{"compound": "SiC", "system": "germanium diffusing interstitially, 3C, q=+4", "method": "RPA+ on HSE06's orbitals", "remark": "this method missed its lab check", "migration barrier in all three dimensions [eV]": 4.05}
{"compound": "ZnSe", "system": "germanium diffusing interstitially, q=0", "method": "RPA+ on r2SCAN's orbitals", "remark": "this method missed its lab check", "migration barrier in all three dimensions [eV]": 0.55}
{"compound": "ZnTe", "system": "migration of the Cl_Te–v_Te pair, q=+3", "method": "RPA+ on HSE06's orbitals", "remark": "The guest and the vacancy have formal charges of one sign, so they may repel, and be kept together only by the definition; The lowest form's or the saddle's largest moves, in the smaller cell and then in HSE06, add up to over 0.8 Å, so HSE06's value is less sure; this method missed its lab check", "migration barrier in all three dimensions [eV]": 1.36}
{"compound": "BN", "system": "sulfur diffusing interstitially, zinc-blende, q=0", "method": "HSE06", "remark": "this method missed its lab check", "migration barrier in all three dimensions [eV]": 4.88}
{"compound": "tetragonal ZnIn₂Te₄", "space_group": "I4̄, tetragonal", "system": "zinc vacancy migration, ion charge: 2, path: the easiest", "method": "HSE06 on a learned potential's paths", "diffusion barrier [eV]": 1.31}
{"compound": "cubic C", "space_group": "Fd3̄m, cubic", "system": "iron diffusing interstitially, diamond-cubic, q=+1, unpaired electrons: 1", "method": "r2SCAN", "energy barrier for three-dimensional migration [eV]": 1.41}
{"compound": "GaP", "system": "hafnium diffusing interstitially, q=+4", "method": "HSE06", "migration barrier in all three dimensions [eV]": 2.40}
{"compound": "cubic LiGa", "space_group": "Fd3̄m, cubic", "system": "lithium vacancy migration, path: the easiest", "method": "r2SCAN on a learned potential's paths", "diffusion barrier [eV]": 0.02}
{"compound": "La2O3", "space_group": "P-3m1", "system": "N migration by the interstitial mechanism, hexagonal, charge +3", "method": "HSE06", "migration barrier within the (0 0 1) plane [eV]": 0.49}
{"compound": "Ga₂O₃", "system": "migration of the Y_Ga–v_Ga pair, β-phase, q=-3", "method": "r2SCAN", "remark": "r2SCAN's barrier changed by +0.34 eV from the smaller supercell to the larger, so it may not be converged in the cell's size; In r2SCAN a form with the empty site further from the guest, or the host further rearranged, lies up to 0.2 eV below the lowest compact form; this method missed its lab check", "migration energy along the [0 1 0] direction [eV]": 1.85}
{"compound": "BAs", "space_group": "F-43m", "system": "Cr migration by the interstitial mechanism, zinc-blende, charge +1, unpaired electrons: 5", "method": "r2SCAN", "energy barrier for three-dimensional migration [eV]": 1.71}
{"compound": "monoclinic ordered Hf₀.₅Zr₀.₅O₂", "space_group": "Pc, monoclinic", "system": "boron diffusing interstitially, ordered ferroelectric, q=-1", "method": "HSE06", "migration energy along [0 0 1] [eV]": 1.59}